DFT results

[r²SCAN] polar orthorhombic (Pca21) ZrO2 with Al on 6.25% of the cation sites and compensating vacancies on 1.56% of the O sites, with the dopants filling adjacent cation planes in turn, normal to the polar phase's b axis, stress-free, Zr30Al2O63 cell (remark: not checked against measurements): VRH bulk modulus = 187 GPa, Hill shear modulus, G_H = 86 GPa
[r2SCAN+rVV10] non-crystalline Si3N4 with 4.3 surface NH2 and 4.3 surface NH per square nanometer, reaction [C2F3O2]* + Ru(tmm)(CO)3 → [C2F3O2]Ru(tmm)(CO)2* + CO (Ru(tmm)(CO)3 = tricarbonyl(trimethylenemethane)ruthenium) at a full inhibitor layer of CF3COOH (bound by CF3COOH + NH2* → C2O2F3* + NH3; 3.4 per nm²), less one molecule per cell,, supercell area of 1.16 nm² (remark: an unconfirmed saddle; one patch of a glass that a learned potential made; the slab has a lower form): Ru–O distance between the reacting atoms in the transition state = 2.74 Å, Ru–C distance between the reacting atoms in the transition state = 2.87 Å
[transition-state theory on r2SCAN+rVV10 with RPBE's prefactor] a single Cu adatom on Co(0001) under 3% of biaxial compression (remark: not checked against measurements; only a scale, as the barrier is under 3 kT): single-path hopping rate in the most favourable direction at 25 °C = 2.6e+11 s⁻¹, single-path hopping rate in the most favourable direction at 100 °C = 3.7e+11 s⁻¹, single-path hopping rate in the most favourable direction at 250 °C = 5.6e+11 s⁻¹, single-path hopping rate in the most favourable direction at 400 °C = 7.1e+11 s⁻¹
[r2SCAN ΔSCF on r2SCAN+rVV10 geometries] (NH2 + H)/Si(100)-(2×1) (one pair per dimer, all NH2 on one side of the row), Cl atom (bonded to Si; accepting an H bond from N) of intact adsorbed SiHCl3, coverage = 0.85/nm2 (remark: not checked against measurements): Cl 2p3/2 core-level shift with respect to Si-bound Cl in gaseous SiHCl3 = -3.76 eV, initial-state contribution to the Cl 2p3/2 core-level shift relative to Cl bonded to Si in gas-phase SiHCl3 = -2.22 eV, Cl 2p3/2 final-state shift (screening part only) vs. Si-bonded Cl in SiHCl3(g) = -1.54 eV
[rev-vdW-DF2] elementary step cyclo[CH2CH2CH2CH2CH2CH2]* → cyclo[CH2CH2CH2CH2CH2CH]* + H* on the Rh(211) surface (remark: this method missed its lab check): energy barrier for the surface reaction from the adsorbed initial state = 0.44 eV, transition-state energy referenced to the vapor-phase reactant = -0.35 eV
[RPBE on r2SCAN+rVV10 geometries] one Y atom on a substrate-free 1T-PtSe2 single layer with an isolated Se vacancy in the upper atomic plane of Se (remark: not checked against measurements; from below, a trap on the path costs more to leave; leaving the opening costs more): ΔE‡ for downward passage through the sheet, relative to the landing site on the upper face = 1.46 eV, energy barrier for penetration through the sheet from below, measured from the landing site = 0.29 eV
[r2SCAN+rVV10] 2H-tungsten disulfide in P6_3/mmc, fluorine incorporated on the sulfur sublattice: unpaired electron count at charge +1 = 0.0, unpaired electron count at charge 0 = 1, unpaired electron count at charge -1 = 0.0, F local moment for q = 0 (PAW sphere) = 0.05 μ_B
[LAK + Boltzmann transport with a constant mean free path] Chevrel phase LiMo6Se8, structure optimized with r2SCAN (remark: the same calculation in r2SCAN missed its lab check; the mean Hall coefficient's sign depends on the scattering that is assumed): 295 K ordinary Hall coeff. (low field, B along a, − for electrons, + for holes) = 4.02 ×10⁻¹⁰ m³/C, ordinary weak-field Hall coefficient at 295 K with the field along the c axis (negative for electron-like carriers) = -1.40 ×10⁻¹⁰ m³/C, directional mean of the ordinary Hall coefficient for ω_cτ ≪ 1 at 295 K (R_H < 0 for electrons) = 2.21 ×10⁻¹⁰ m³/C
[PBEsol on HSE06 geometries] wurtzite aluminum nitride in P6_3mc, complex formed by a vacant aluminum site and interstitial hydrogen, charge +1, spin 3/2, about Cs symmetry, nucleus: Al with 4 N at 1.87 to 1.88 Å, 1.88 Å from the atom with the most spin, mean of 2 alike, the higher in isotropic coupling's size of 2 such (remark: a state with opposed spins is lower; the ground state is unsure): net unpaired spin inside the atomic Voronoi polyhedron = 0.002 electrons
[transition-state theory on rev-vdW-DF2//r2SCAN+rVV10] bare Pt(111) facet, reaction Ru(dmbd)(CO)3 → C9H9O3Ru* + H* (dissociative adsorption; dmbd = 2,3-dimethylbutadiene), surface supercell of 1.07 nm² (remark: r2SCAN+rVV10 missed its lab check on barriers; a higher saddle may lie on the way; its electronic state is in doubt): log10(k/s⁻¹) from the adsorbed state at 100 °C = 0.2, log10(k/s⁻¹) from the adsorbed state at 200 °C = 2.9, log10(k/s⁻¹) from the adsorbed state at 300 °C = 4.7, log10(k/s⁻¹) from the adsorbed state at 400 °C = 6.0
[r2SCAN+rVV10] t-Hf0.5Zr0.5O2:Er (P42/nmc) with 6.25% Er on the cation sublattice and 1.56% charge-compensating V_O on the O sublattice, in-plane lattice fixed to the polar phase's (001) plane at 0% biaxial strain, most stable orientation of this phase, one Hf15Zr15Er2O63 special quasirandom structure (remark: the tetragonal cell is distorted, and is tetragonal only on average): effective coordination of Er atoms = 7.4, mean bond length around Er = 2.309 Å, effective coordination of Hf atoms = 6.4, mean bond length around Hf = 2.124 Å, effective coordination of Zr atoms = 6.6, mean bond length around Zr = 2.150 Å
[r2SCAN+rVV10] bare (110)-oriented molybdenum surface, surface Mo atom (bonded to 10 Mo, and to 2 Cl of the adsorbate; 0.1 Å above the adsorbate-free surface's top heavy atom) beside the adsorbed product of the step MoCl5 → MoCl4* + Cl*, coverage = 0.89/nm2 (remark: the product may have lower forms): lower end of the Mo–Mo bond-length range = 2.68 Å, maximum bond distance r_max(Mo–Mo) = 3.16 Å, shortest Mo(surface)–Cl(adsorbate) bond length = 2.63 Å, length of the longest molybdenum–chlorine bond to the adsorbed species = 2.85 Å
[r2SCAN on HSE06 geometries] 4H-silicon carbide in P6_3mc, complex formed by oxygen incorporated on the carbon sublattice and oxygen incorporated on the carbon sublattice, 4H polytype, charge +1, spin 1/2, on the hexagonal site of C and the hexagonal site of C, about C1 symmetry, nucleus: Si with 1 O at 1.68 Å, 2 C at 1.87 to 1.88 Å and 1 Si at 2.36 Å, 3.06 Å from the atom with the most spin (remark: this charge is never the stable one; the isotropic part lacks core polarization): Fermi-contact hyperfine coupling a for silicon-29 = -58.8 MHz, anisotropic ²⁹Si hyperfine constant b (A∥ = a + 2b) = -10.3 MHz
[LAK on r2SCAN geometries] Ga2O3 in the amorphous phase, Ga atom (bonded to 4 O; 3.26 Å from the defect) at an O vacancy holding two H (charge +2; as one H on metal and a hydroxyl; the missing O was bonded to 3 Ga; nearest metals Ga at 1.8 Å, Ga at 1.8 Å, Ga at 2.6 Å, Ga at 3.1 Å and Ga at 3.5 Å) (remark: such values missed their lab check; a learned potential made the glass): ⁷¹Ga quadrupolar coupling constant C_Q = 22.3 MHz
[DFT-LDA] wz-AlN:Mg,W with 12.5% Mg and 4.17% W as percentages of all cation sites, stress-free, Al40Mg6W2N48 SQS supercell, one configuration, monodomain (remark: not checked against measurements): e33 = 2.06 C/m2, e31 = -0.67 C/m2, e15 = -0.32 C/m2, thin-film piezoelectric stress constant e31,f (clamped) = -1.53 C/m2
[r²SCAN] bixbyite indium oxide in Ia-3, complex formed by magnesium incorporated on the indium sublattice and a vacant oxygen site, In site (6 × O, 2.13–2.23 Å), q = +1 (remark: such values missed their lab check, which had only other elements): In 3d initial-state CLS (binding-energy scale, perfect-crystal reference) of one atom at a distance of 2.8 Å from the defect centre = 0.61 eV, initial-state In 3d ΔBE referenced to the defect-free host (1 atom, distance to defect center 3.3 Å, algebraic minimum over 2 nonequivalent sites at that distance) = 0.77 eV, initial-state In 3d core-level binding energy shift relative to the pristine crystal for an atom 3.3 Å from the defect center (higher value of 2 inequivalent site types at that distance) = 0.88 eV, In 3d initial-state CLS (binding-energy scale, perfect-crystal reference) of one atom at a distance of 3.6 Å from the defect centre = 0.27 eV, In 3d initial-state CLS (binding-energy scale, perfect-crystal reference) of one atom at a distance of 4.0 Å from the defect centre = 0.20 eV, In 3d initial-state CLS (binding-energy scale, perfect-crystal reference) of one atom at a distance of 4.1 Å from the defect centre = 0.11 eV
[HSE06-D3(BJ)//r2SCAN+rVV10] α-cristobalite SiO2(101) with 4.9 Si-H per nm², reaction Si-H* + BuSH → Si-SBu* + H2 (BuSH = butanethiol), 1.63 nm² cell (remark: not checked against measurements): reaction energy from the separated reactants to the adsorbed products = -0.84 eV, energy of the separated products relative to the separated reactants = -0.80 eV, product desorption energy = 0.05 eV
[a collision-limit estimate on r2SCAN-D4//PBE0-D3(BJ)] gas-phase reaction SrCp2 → SrCp + Cp (remark: not checked against measurements): maximum possible log10 k∞ at 200 °C, k∞ in s⁻¹ = -20.8, maximum possible log10 k∞ at 300 °C, k∞ in s⁻¹ = -13.9, maximum possible log10 k∞ at 400 °C, k∞ in s⁻¹ = -9.0
[r2SCAN+rVV10] monoclinic (P21/c) ZrO2 with Pr on 6.25% of the cation sites and compensating vacancies on 1.56% of the O sites, stress-free, one quasi-random Zr30Pr2O63 cell: ⟨ε^S⟩, static relative permittivity = 20.3, smallest eigenvalue of the static ε_r tensor at zero strain change = 16.8, middle eigenvalue of the static dielectric tensor at fixed strain = 21.4, largest principal static relative permittivity ε^S = 22.8
[r2SCAN+rVV10//rev-vdW-DF2] dissociation of H from adsorbed SiH3OC(CH3)(CHC(CH3)(O)), leaving SiH2OC(CH3)(CHC(CH3)(O))* with H* also adsorbed, at Ni(111) (remark: the same calculation in rev-vdW-DF2 missed its lab check; it probably has a faster way to split; no saddle was found on the path; further bonds break past the saddle): maximum energy along the proposed reaction path, relative to the gas-phase reactant = -0.98 eV
[ωB97M-V//r2SCAN+rVV10] In0.25Ga0.75N (10-10) surface, otherwise clean, reaction H* + H* → H2(g) (recombinative desorption) at two bonded surface atoms (Ga-H and N-H), surface supercell of 1.39 nm² (remark: r2SCAN+rVV10 missed its lab check on barriers; one random arrangement of the alloy): activation energy = 2.62 eV, reverse activation energy from the adsorbed products = 0.82 eV
[harmonic transition-state theory on r2SCAN+rVV10//rev-vdW-DF2] AlBr2Cl(ads) → AlBr2(ads) + Cl(ads) on Al-terminated γ-TiAl(110) (remark: the same calculation in rev-vdW-DF2 missed its lab check on barriers; the slab's lower magnetic state isn't used): log₁₀ of the forward rate constant k_f (s⁻¹) at 200 °C = 10.4, log₁₀ of the forward rate constant k_f (s⁻¹) at 300 °C = 10.9, log₁₀ of the forward rate constant k_f (s⁻¹) at 400 °C = 11.1, log₁₀(k_−1/s⁻¹), reverse step, per site with θ = 1 for each reacting adsorbate, T = 300 °C = 11.8, log10 of the fraction of gas-phase collisions with the surface that lead to reaction at 300 °C = 0.0
[RPBE on r2SCAN geometries] Cu on Pd's site in amorphous Pd80Si20, mean over sites (remark: the same calculation in r2SCAN missed its lab check; a learned potential made the glass; some hops differ from the host atom's; sites were chosen for an easy hop of the host's atom): E_a(vacancy hop) − E_a(Pd self-hop), from barrier difference minus vacancy binding = 0.00 eV
[r2SCAN on r2SCAN+rVV10 geometries] carbon-bridged OSG (SiCOH) with bridging CH2:O = 1:3 (model Si32C16O48H32), one CH4 molecule (remark: not checked against measurements; the glass is a bond-switching model; in some cells one of the path's saddles is unconfirmed, so the barrier may be too low): activation energy for permeation, from the gas phase to the top of the easiest path through the glass (median of 5 cells) = 1.10 eV, activation energy for diffusion, from the most stable site to the top of the easiest path through the glass (median of 5 cells) = 1.15 eV